Simulation summary

| Formula | Space group | Method | Calculated bandgap [eV] |
|---|---|---|---|
| TiTaMn | I4mm, tetragonal | r2SCAN meta-GGA | 0.00 |
| SnSO5 | C2/c | WC | 2.57 |